Computed values

1. underdense amorphous InGaZnO4 of density 5.24 g/cm³, O atom (bonded to 2 Ga and 1 Zn at 1.84 to 2.01 Å), defect-free, melt-quenched sample 8: LAK on r²SCAN geometries (remark: such values missed their lab check; a learned potential made the glass) quadrupole coupling C_Q of ¹⁷O -4.67 MHz